Calculated properties

supported Sn_4 cluster on SiC(0001) (4H polytype, one terminal H on every top Si site), most stable cluster geometry obtained, surface reaction not included | DFT (PBEsol) (remark: the same calculation in r2SCAN+rVV10 missed its lab check; the program warned about an electronic state) | per-atom atomization energy of the supported cluster, to free atoms and the bare surface: 2.55 eV
3-atom platinum cluster on the bare (110) surface of rutile TiO2, most stable cluster geometry obtained, surface reaction not included | rev-vdW-DF2 (remark: the same calculation in r2SCAN+rVV10 missed its lab check; the program warned about an electronic state; depends on the slab's thickness) | per-atom atomization energy of the supported cluster, to free atoms and the bare surface: 3.81 eV